[r2SCAN] Pt2AuGe4 in R-3m, rhombohedral: field gradient Vzz (Pt) = 1.41 ×10²¹ V/m², field gradient's asymmetry (Pt) = 0.00, field gradient Vzz (Au) = -23.0 ×10²¹ V/m², field gradient's asymmetry (Au) = 0.00, quadrupole coupling size (Au) = 304 MHz, highest NQR line (Au) = 152 MHz